The etch step *Ta + *OH + HF(g) + HF(g) → *Ta-F + HF(g) + H2O(g) (HF turning OH into H2O, with a second HF as the proton's relay) on amorphous Ta2O5 with a surface OH concentration of 4.7 × 10¹⁴ cm⁻² (at a site with one Ta that starts bonded to O at 1.88, O at 1.89, O at 1.90, O at 1.91 and O at 2.05 Å, 1.27 nm² cell) was studied in r2SCAN+rVV10 (remark: one patch of a glass that a learned potential made; the surface is metastable, as it has a lower form; charges from the smooth valence density), where its transition-state Bader charge q of the reacting tantalum atom equals 2.93 e and its transition-state Bader charge q of the reacting oxygen atom equals -1.26 e.
Within r2SCAN+rVV10, the reaction TaCl5 → TaCl4* + Cl* (dissociative adsorption) on clean (111) surface of Cu (periodic surface cell, 0.88 nm²) is found to have a transition-state Bader charge of the reacting Ta atom of 2.12 e and a transition-state Bader charge of the reacting Cl atom of -0.58 e.